Calculated properties

transition-state theory on ωB97M-V//r2SCAN+rVV10 predicts that the reaction SiH3Me → SiH2Me* + H* (opening one of the surface's Si-O bonds; SiH3Me = methylsilane) on amorphous SiO₂ dried to 1.4 free OH per nm², with strained Si atoms exposed (1.45 nm² surface unit cell, gas-phase pressure of 10 Pa) (remark: r2SCAN+rVV10 missed its lab check on sticking probabilities; one patch of a glass that a learned potential made; the slab has a lower form) has an Arrhenius activation energy of the surface reaction starting from the adsorbed state at 250 °C of 0.35 eV, a log10 of the rate constant from the adsorbed state in s⁻¹ at 250 °C of 7.4, a log10 of the backward rate constant (s⁻¹) at 250 °C of -3.4 and a log10 of the forward rate per site in s⁻¹ at 250 °C, ignoring the reverse reaction of 0.2.
transition-state theory on optB88-vdW//r2SCAN+rVV10 predicts that the reaction [C4H10N]H* + HfCp(NMe2)3 → [C4H10N]Hf(C5H5)(NMe2)2* + HNMe2 (HfCp(NMe2)3 = (cyclopentadienyl)tris(dimethylamido)hafnium) at a full inhibitor layer of butylamine (bound by BuNH2 → C4H11N*; 1.7 per nm²) on NH₂/NH-terminated amorphous Si₃N₄ (4.3 NH₂/nm², 4.3 NH/nm²) (1.16 nm² surface unit cell, gas-phase pressure of 10 Pa) (remark: not checked against measurements; an unconfirmed saddle; its edge-sharing tetrahedra may be unusually reactive; one patch of a glass that a learned potential made; other bonds change too; the slab has a lower form; with estimated vibrations) has an Arrhenius activation energy of the surface reaction starting from the adsorbed state at 250 °C of 0.95 eV, a log10 of the rate constant from the adsorbed state in s⁻¹ at 250 °C of 2.7 and a lg of the reactive collision probability at the surface at 250 °C of -4.5.